Simulation summary

Nb₃V₂N₅ (#187), neutral Nb vacancy (Vac_Nb) (site 1 of 2), 40-atom supercell, elemental reference states; DFT-r2SCAN; defect formation energy: 3.83 eV
Cd₂Zn₃S₂Se₃(100) slab (#44), 8.0 Å thin film; r²SCAN+SOC (remark: doubtful: it includes the strain energy of another functional's geometry); surface energy: 0.40 J/m2
BaSr₂CrF₈(110) slab (#2), 10.6 Å thin film; HISS; ionization energy: 6.96 eV
MnCN2 (R-3m), As substituting for N, 1 in 16; DFT-r2SCAN; substitution energy: 3.42 eV
Ta₂Nb₂CN (#156); DFT-r2SCAN; lattice constant a: 3.117 Å; lattice constant c: 9.793 Å; density: 11.57 g/cm³; mean distance to the nearest neighbour: 2.179 Å; shortest distance between two atoms: 2.162 Å
Zr₅Cu₂Al(100) slab (#139), 10.7 Å thin film; r²SCAN+D3(BJ)-ATM+SOC (remark: doubtful: it includes the strain energy of another functional's geometry); surface energy: 1.91 J/m2
scheelite CaWO₄, Mg-on-Ca substitution (Mg_Ca), dopant: Mg, 25%; LAK; calculated widest gap near the Fermi level: 4.530 eV; calculated gap between filled and empty levels: 4.530 eV
Zr₆Sn₂O (#128); HISS; density of states within about 0.4 eV of the Fermi level: 0.457 states/eV per atom
Ag2Zn2Sn (P4/mbm), (100) surface, 3.9 Å film; DFT-PBEsol; calculated band gap: 0.00 eV
NbWMo₂Si₂Ge₆ (#44); DFT-PBEsol; energy of formation: -0.28 eV/atom
PNO (#9), As-on-N substitution (As_N), dopant: As, 25%; DD-r²SCANH; calculated widest gap near the Fermi level: 5.481 eV; calculated gap between filled and empty levels: 5.481 eV
MgAg₅Ga₆(010) slab (#12), 8.8 Å thin film; DFT-PBEsol; work function: 4.34 eV
BaRh₂In, film with its surfaces parallel to the (101̄0) planes, ~12 Å thick, indexed on the ordered crystal's axes, outermost Rh replaced by Co; DFT-PBEsol; calculated band gap: 0.00 eV
MoNiP (#62); DFT-PBEsol; energy of formation: -0.63 eV/atom
Pt₂PdSi₄(101̄1) slab (#166), 9.9 Å thin film; r²SCAN+SOC; calculated band gap: 0.00 eV
RhCo, film with its surfaces parallel to the (110) planes, approximately 9 Å thick, {100} in cubic notation, with niobium replacing the outermost cobalt; HISS; net moment: 0.75 μB/atom
IrNi4Zn5 (P4/mmm), (110) surface, 6.2 Å film; BEEF-vdW (remark: doubtful: it includes the strain energy of another functional's geometry); surface energy: 1.48 J/m2
HfCrN (#129), Ni-on-Cr substitution (Ni_Cr), 1 in every 8 substituted; MACE-MPA-0 (machine-learned potential); substitution energy: 0.47 eV
Sc₂InS(112̄0) slab (#166), 3.5 Å thin film; DFT-HSE06; calculated band gap: 0.00 eV
Cs2Au2SnS4 (C2/c), Bi substituting for Sn, 1 in 4; DFT-HSE06; lattice constant a: 6.188 Å; lattice constant b: 25.78 Å; lattice constant c: 8.033 Å; mean distance from the doped site to its 4 nearest neighbours: 2.610 Å; change in volume per atom: 0.818 %
Hf₂Ru₆C(111) slab (#225), 18.3 Å thin film; r²SCAN+SOC; work function: 4.70 eV
W₃CrB₄ (#1), Ga-on-B substitution (Ga_B) (site 4 of 4), 1 in every 16 substituted; DFT-r2SCAN; density of states within about 0.4 eV of the Fermi level: 0.396 states/eV per atom
Ba₄PdSeI₂ (#10), neutral Pd self-interstitial (Pdᵢ), calculated in a cell of 32 atoms; MS1; density of states within about 0.4 eV of the Fermi level: 0.585 states/eV per atom
SrCaGe (#189); r²SCAN+D3(BJ) (remark: doubtful: the gap is so narrow that the bands may be crossed or inverted); calculated smallest direct gap: 0.034 eV